crystal & case & theory & remark & result \\
\hline
vacuum-separated HfO2 (110) slab containing 6 cation planes and constructed from the tetragonal structure (space group P42/nmc) & indices for (a, b, c) = (3.6, 3.6, 5.2) Å, 2 NH3(ads) per 26 Å² on each side & r2SCAN+rVV10 & not checked against measurements; the film left that phase as it relaxed, and what it became depends on the search; the phase may yet survive in DFT & bond length averaged over cation layer 1 as counted from each of the two surfaces 2.114 Å; bond length averaged over cation layer 2 as counted from each of the two surfaces 2.120 Å; bond length averaged over cation layer 3 as counted from each of the two surfaces 2.119 Å \\
isolated slab with 6 metal-atom layers built from bulk P21/c Hf0.5Zr0.5O2 in the (010) orientation & alternating Hf/Zr layers, 1 substitution(s) of 2 F for one O per 27 Å² cell on each side & r2SCAN+rVV10 & not checked against measurements & average bond length d_avg in cation layer 1 counted from the side where the vacuum level is higher 2.092 Å; average bond length d_avg in cation layer 2 counted from the side where the vacuum level is higher 2.131 Å; average bond length d_avg in cation layer 3 counted from the side where the vacuum level is higher 2.135 Å; average bond length d_avg in cation layer 4 counted from the side where the vacuum level is higher 2.135 Å; average bond length d_avg in cation layer 5 counted from the side where the vacuum level is higher 2.135 Å; average bond length d_avg in cation layer 6 counted from the side where the vacuum level is higher 2.094 Å \\
a free-standing (001) film of 3 cation layers cut from polar orthorhombic (Pca21) ZrO2 & polar axis c, with 1 × (OH⁻ added on the positive face and H⁺ added on the negative face) per 27 Å² cell & r2SCAN+rVV10 & not checked against measurements & average bond distance in metal layer 1 counting from the positively polarised surface 2.092 Å; average bond distance in metal layer 2 counting from the positively polarised surface 2.147 Å; average bond distance in metal layer 3 counting from the positively polarised surface 2.111 Å \\